{"compound": "Hf2Pt4Zn3", "space_group": "C2/m", "method": "DFT-r2SCAN", "shortest Zn–Zn distance [angstrom]": 2.48, "distance between the nearest platinum and zinc atoms [angstrom]": 2.68, "distance between the nearest hafnium and platinum atoms [angstrom]": 2.75}
{"compound": "C10H18N8NiO2", "space_group": "P-1", "method": "r2SCAN+rVV10", "distance between the nearest nitrogen and hydrogen atoms [angstrom]": 1.01, "distance between the nearest carbon and hydrogen atoms [angstrom]": 1.09, "distance between the nearest oxygen and nitrogen atoms [angstrom]": 1.24, "shortest N–N distance [angstrom]": 1.30, "distance between the nearest carbon and nitrogen atoms [angstrom]": 1.32, "distance between the nearest nickel and nitrogen atoms [angstrom]": 1.84}
{"compound": "TiPdAl2", "space_group": "P4/mmm", "method": "DFT-r2SCAN", "distance between the nearest palladium and aluminum atoms [angstrom]": 2.63, "distance between the nearest titanium and aluminum atoms [angstrom]": 2.82}
{"compound": "CaCuGa2", "space_group": "R-3m", "method": "DFT-r2SCAN", "distance between the nearest copper and gallium atoms [angstrom]": 2.48, "distance between the nearest calcium and gallium atoms [angstrom]": 3.13}
{"compound": "CeSbTe", "space_group": "Pnma", "method": "r2SCAN+rVV10", "shortest Sb–Sb distance [angstrom]": 3.04, "distance between the nearest cerium and tellurium atoms [angstrom]": 3.21}
{"compound": "C8H8AgN3O3", "space_group": "P-1", "method": "r2SCAN+rVV10", "distance between the nearest oxygen and hydrogen atoms [angstrom]": 0.98, "distance between the nearest carbon and hydrogen atoms [angstrom]": 1.08, "distance between the nearest carbon and oxygen atoms [angstrom]": 1.25, "shortest N–N distance [angstrom]": 1.31, "distance between the nearest carbon and nitrogen atoms [angstrom]": 1.36, "distance between the nearest silver and nitrogen atoms [angstrom]": 2.19}
{"compound": "Pd5PtAu6", "space_group": "Immm", "method": "DFT-r2SCAN", "distance between the nearest palladium and platinum atoms [angstrom]": 2.82, "shortest Au–Au distance [angstrom]": 2.83, "distance between the nearest palladium and gold atoms [angstrom]": 2.83}
{"compound": "FeNi4Cu", "space_group": "Pmmm", "method": "DFT-r2SCAN", "distance between the nearest nickel and copper atoms [angstrom]": 2.48, "shortest Ni–Ni distance [angstrom]": 2.48, "distance between the nearest iron and nickel atoms [angstrom]": 2.49}
{"compound": "FeRh2Pt6", "space_group": "P42/mnm", "method": "DFT-r2SCAN", "distance between the nearest rhodium and platinum atoms [angstrom]": 2.67, "distance between the nearest iron and platinum atoms [angstrom]": 2.70}
{"compound": "CaMnZnP", "space_group": "P4/nmm", "method": "DFT-r2SCAN", "distance between the nearest manganese and phosphorus atoms [angstrom]": 2.41, "shortest Zn–Zn distance [angstrom]": 2.69, "distance between the nearest calcium and phosphorus atoms [angstrom]": 3.01}
{"compound": "SrPuF5", "space_group": "C2/c", "method": "DFT-r2SCAN", "distance between the nearest plutonium and fluorine atoms [angstrom]": 2.36, "distance between the nearest strontium and fluorine atoms [angstrom]": 2.53}
{"compound": "YFeBN", "space_group": "P4/nmm", "method": "DFT-r2SCAN", "distance between the nearest boron and nitrogen atoms [angstrom]": 1.47, "distance between the nearest iron and boron atoms [angstrom]": 2.18, "distance between the nearest yttrium and nitrogen atoms [angstrom]": 2.38}
{"compound": "ScPd4", "space_group": "Imma", "method": "DFT-r2SCAN", "shortest Pd–Pd distance [angstrom]": 2.60, "distance between the nearest scandium and palladium atoms [angstrom]": 2.75}
{"compound": "Mn2Pd6Pt", "space_group": "C2/m", "method": "DFT-r2SCAN", "shortest Pd–Pd distance [angstrom]": 2.70, "distance between the nearest manganese and palladium atoms [angstrom]": 2.71, "distance between the nearest manganese and platinum atoms [angstrom]": 2.74}
{"compound": "RaCmF5", "space_group": "C2/c", "method": "DFT-r2SCAN", "minimum Cm–F interatomic distance [angstrom]": 2.34, "distance between the nearest radium and fluorine atoms [angstrom]": 2.77}
{"compound": "Rb3Ag2F6", "space_group": "I4/mmm", "method": "DFT-r2SCAN", "distance between the nearest silver and fluorine atoms [angstrom]": 2.18, "distance between the nearest rubidium and fluorine atoms [angstrom]": 2.69}
{"compound": "Ra2Zn2Sb2O", "space_group": "P63/mmc", "method": "r2SCAN+rVV10", "distance between the nearest zinc and oxygen atoms [angstrom]": 2.04, "distance between the nearest radium and oxygen atoms [angstrom]": 2.69, "distance between the nearest zinc and antimony atoms [angstrom]": 2.79, "distance between the nearest radium and antimony atoms [angstrom]": 3.58}
{"compound": "C7H10S2", "space_group": "Fdd2", "method": "r2SCAN+rVV10", "distance between the nearest carbon and hydrogen atoms [angstrom]": 1.08, "shortest C–C distance [angstrom]": 1.50, "distance between the nearest carbon and sulfur atoms [angstrom]": 1.83}
{"compound": "CaPdGa", "space_group": "Pnma", "method": "DFT-r2SCAN", "distance between the nearest palladium and gallium atoms [angstrom]": 2.60, "distance between the nearest calcium and palladium atoms [angstrom]": 3.00}
{"compound": "HfZn16", "space_group": "Cmcm", "method": "DFT-r2SCAN", "shortest Zn–Zn distance [angstrom]": 2.48, "distance between the nearest hafnium and zinc atoms [angstrom]": 2.79}
{"compound": "MgZrRh2", "space_group": "P4/mmm", "method": "DFT-r2SCAN", "distance between the nearest magnesium and rhodium atoms [angstrom]": 2.76, "distance between the nearest zirconium and rhodium atoms [angstrom]": 2.76}
{"compound": "NbW5Mo2", "space_group": "I4/mmm", "method": "DFT-r2SCAN", "distance between the nearest niobium and tungsten atoms [angstrom]": 2.75, "distance between the nearest tungsten and molybdenum atoms [angstrom]": 2.75, "shortest W–W distance [angstrom]": 2.75}
{"compound": "Zn2HfCl8", "space_group": "C2/m", "method": "r2SCAN+rVV10", "distance between the nearest zinc and chlorine atoms [angstrom]": 2.26, "distance between the nearest hafnium and chlorine atoms [angstrom]": 2.38}
{"compound": "Pd4Si", "space_group": "P4/nbm", "method": "DFT-r2SCAN", "distance between the nearest palladium and silicon atoms [angstrom]": 2.41}